Simulation summary

Calculations on a (110)-oriented surface of BaAg2SiSe2Te2 (space group Fmm2) (7.3 Å thin film) with rMS-RPBEl yield a conduction band minimum below the vacuum level of 3.2 eV. Calculations on a slab model of the (100) surface of BaZnAl3 (approx. thickness 13 Å, Mg instead of the outermost Zn) with HISS yield a density of states within about 0.2 eV of the Fermi energy of 0.351 states/eV per atom.